With r2SCAN+rVV10, we obtain for As4S5 in P21/m a nearest-neighbour bond length d(As–S) of 2.25 Å. With r²SCAN, we obtain for CaCuSi₃Sr in Fmmm a nearest-neighbour bond length d(Cu–Si) of 2.31 Å, a nearest-neighbour bond length d(Ca–Si) of 3.21 Å and a nearest-neighbour bond length d(Sr–Cu) of 3.25 Å. Calculations on Al₅NiPdZr in I4mm with r²SCAN yield a nearest-neighbour bond length d(Ni–Al) of 2.44 Å, a nearest-neighbour bond length d(Pd–Al) of 2.49 Å and a nearest-neighbour bond length d(Zr–Al) of 2.86 Å. With r²SCAN, we obtain for TbDy2YN4 in P2/m a nearest-neighbour bond length d(Dy–N) of 2.44 Å, a nearest-neighbour bond length d(Y–N) of 2.45 Å and a nearest-neighbour bond length d(Tb–N) of 2.46 Å. Calculations on Fe₄GdO₁₂Y₃ in Pm with r2SCAN+U yield a nearest-neighbour bond length d(Fe–O) of 2.00 Å, a nearest-neighbour bond length d(Y–O) of 2.23 Å and a nearest-neighbour bond length d(Gd–O) of 2.27 Å. Calculations on MnNbO₈P₂ in P2₁/m with r2SCAN+U yield a nearest-neighbour bond length d(P–O) of 1.49 Å, a nearest-neighbour bond length d(Nb–O) of 2.02 Å and a nearest-neighbour bond length d(Mn–O) of 2.03 Å. With r2SCAN+rVV10, we obtain for C₄H₇N₈NaO₃ in P1̄ a nearest-neighbour bond length d(O–H) of 0.97 Å, a nearest-neighbour bond length d(N–H) of 1.02 Å, a nearest-neighbour bond length d(C–O) of 1.25 Å, a nearest-neighbour N–N distance of 1.30 Å, a nearest-neighbour bond length d(C–N) of 1.32 Å and a nearest-neighbour bond length d(Na–O) of 2.33 Å. With r²SCAN, we obtain for BiPd₇ in Fm3̄m a nearest-neighbour bond length d(Pd–Bi) of 2.83 Å and a nearest-neighbour Pd–Pd distance of 2.83 Å. Calculations on Br₅HPbRb₂ in Cmc2₁ with r2SCAN+rVV10 yield a nearest-neighbour bond length d(H–Br) of 1.45 Å, a nearest-neighbour bond length d(Pb–Br) of 2.95 Å and a nearest-neighbour bond length d(Rb–Br) of 3.31 Å. Calculations on AlBaCu in P2₁3 with r²SCAN yield a nearest-neighbour bond length d(Cu–Al) of 2.45 Å and a nearest-neighbour bond length d(Ba–Cu) of 3.09 Å. Calculations on CaRbS₄Sb in P2₁/m with r2SCAN+rVV10 yield a nearest-neighbour bond length d(Sb–S) of 2.32 Å, a nearest-neighbour bond length d(Ca–S) of 2.86 Å and a nearest-neighbour bond length d(Rb–S) of 3.23 Å. Calculations on AuMnPd₂ in P4/mmm with r²SCAN yield a nearest-neighbour bond length d(Mn–Pd) of 2.78 Å and a nearest-neighbour bond length d(Pd–Au) of 2.78 Å. Calculations on BaNi₅P₂ in Immm with r²SCAN yield a nearest-neighbour bond length d(Ni–P) of 2.19 Å and a nearest-neighbour bond length d(Ba–Ni) of 3.23 Å. Calculations on BiLaNa₂O₄ in P2/m with r²SCAN yield a nearest-neighbour bond length d(Bi–O) of 2.40 Å, a nearest-neighbour bond length d(La–O) of 2.42 Å and a nearest-neighbour bond length d(Na–O) of 2.54 Å. Calculations on Al₃Mg₃NiSi₂ in P6̄2m with r²SCAN yield a nearest-neighbour bond length d(Ni–Al) of 2.51 Å, a nearest-neighbour bond length d(Al–Si) of 2.58 Å and a nearest-neighbour bond length d(Mg–Ni) of 2.64 Å. With r2SCAN+U, we obtain for Li₅O₉P₂V in Ibam a nearest-neighbour bond length d(P–O) of 1.53 Å, a nearest-neighbour bond length d(Li–O) of 1.92 Å and a nearest-neighbour bond length d(V–O) of 1.97 Å. Calculations on Ce₃K₂S₆ in C2/m with r2SCAN+rVV10 yield a nearest-neighbour bond length d(Ce–S) of 2.79 Å and a nearest-neighbour bond length d(K–S) of 3.23 Å. Calculations on CaCdCs₂P₂ in P4̄m2 with r2SCAN+rVV10 yield a nearest-neighbour bond length d(Ca–P) of 2.80 Å, a nearest-neighbour bond length d(Cd–P) of 2.80 Å and a nearest-neighbour bond length d(Cs–P) of 3.67 Å. Calculations on FrNa2NbO4 in I-42m with r²SCAN yield a nearest-neighbour bond length d(Nb–O) of 1.86 Å, a nearest-neighbour bond length d(Na–O) of 2.42 Å and a nearest-neighbour bond length d(Fr–O) of 2.99 Å. With r2SCAN+rVV10, we obtain for C₆H₁₂ClNO₂ in P2₁ a nearest-neighbour bond length d(H–O) of 1.01 Å, a nearest-neighbour bond length d(H–N) of 1.03 Å, a nearest-neighbour bond length d(C–H) of 1.09 Å, a nearest-neighbour bond length d(C–O) of 1.22 Å and a nearest-neighbour bond length d(H–Cl) of 1.96 Å. Calculations on Mg₂S₄Zr in Cmcm with r²SCAN yield a nearest-neighbour bond length d(Mg–S) of 2.47 Å and a nearest-neighbour bond length d(Zr–S) of 2.57 Å. With r2SCAN+rVV10, we obtain for At₆Cs₂LiPu in Fm3̄m a nearest-neighbour bond length d(Li–At) of 3.00 Å, a nearest-neighbour bond length d(Pu–At) of 3.15 Å and a nearest-neighbour bond length d(Cs–At) of 4.35 Å. Calculations on AgCl₆Pt in C2/c with r2SCAN+rVV10 yield a nearest-neighbour bond length d(Pt–Cl) of 2.31 Å and a nearest-neighbour bond length d(Ag–Cl) of 2.47 Å. With r2SCAN+U, we obtain for MnO₃Sn in R3̄c a nearest-neighbour bond length d(Mn–O) of 2.04 Å and a nearest-neighbour bond length d(Sn–O) of 2.06 Å. With r²SCAN, we obtain for NbCo4Ir in F-43m a nearest-neighbour Co–Co distance of 2.35 Å, a nearest-neighbour bond length d(Co–Ir) of 2.77 Å and a nearest-neighbour bond length d(Nb–Co) of 2.77 Å. With r²SCAN, we obtain for Mn₅Ti₄V₃ in Amm2 a nearest-neighbour bond length d(V–Mn) of 2.37 Å, a nearest-neighbour bond length d(Ti–Mn) of 2.75 Å and a nearest-neighbour Ti–Ti distance of 2.81 Å. Calculations on Ba₃Pt₈Zn in R3m with r²SCAN yield a nearest-neighbour Pt–Pt distance of 2.70 Å, a nearest-neighbour bond length d(Pt–Zn) of 2.78 Å and a nearest-neighbour bond length d(Ba–Pt) of 3.12 Å. Calculations on AlCrLa₂S₆ in P2₁/c with r²SCAN yield a nearest-neighbour bond length d(Al–S) of 2.39 Å, a nearest-neighbour bond length d(Cr–S) of 2.41 Å and a nearest-neighbour bond length d(La–S) of 2.87 Å. With r²SCAN, we obtain for Mo₄Ta₅V in P4/mmm a nearest-neighbour bond length d(Ta–Mo) of 2.76 Å and a nearest-neighbour bond length d(Ta–V) of 2.79 Å. With r2SCAN+rVV10, we obtain for Ba₂OSe in Cmc2₁ a nearest-neighbour bond length d(Ba–O) of 2.48 Å and a nearest-neighbour bond length d(Ba–Se) of 3.12 Å. With r²SCAN, we obtain for RbNaSO4 in P31c a nearest-neighbour bond length d(S–O) of 1.48 Å, a nearest-neighbour bond length d(Na–O) of 2.21 Å and a nearest-neighbour bond length d(Rb–O) of 2.99 Å. Calculations on C₂ClCoNa₃O₆ in Fd3̄ with r2SCAN+U yield a nearest-neighbour bond length d(C–O) of 1.29 Å, a nearest-neighbour bond length d(Co–O) of 2.11 Å, a nearest-neighbour bond length d(Na–O) of 2.34 Å and a nearest-neighbour bond length d(Na–Cl) of 2.83 Å.